Simulation summary

thermal ALD of Ru on Ru(0001) from Ru(CH2CHCH2)2(cod), then O2, then H2, doses: 10 Pa for 2 s then 100 Pa for 10 s then 100 Pa for 10 s, with 5 s purges, cod: 1,5-cyclooctadiene
functional: a mean-field microkinetic model on rev-vdW-DF2 (worse than guessing on published processes)
remark: this model missed its lab check; the model has no sink for the precursor's carbon, so any that stays limits growth; no sign that the precursor is stable; rests on which adsorbates are assumed to crowd each other; the precursor may go on decomposing, so the real window may end far lower; the film may be impure
T_max of the ALD window (temperature scan from 50 to 400 °C): 400 °C

thermal ALD of Rh on Rh(111) from Rh(EtCp)(chd), then N2O, doses: 10 Pa for 2 s then 100 Pa for 10 s, with 5 s purges, chd: 1,3-cyclohexadiene
functional: a mean-field microkinetic model on r2SCAN+rVV10//rev-vdW-DF2 (worse than guessing on published processes)
remark: this model missed its lab check; the model has no sink for the precursor's carbon, so any that stays limits growth; no sign that the precursor is stable; the slab's lower magnetic state isn't used
T_max of the ALD window (temperature scan from 50 to 400 °C): 400 °C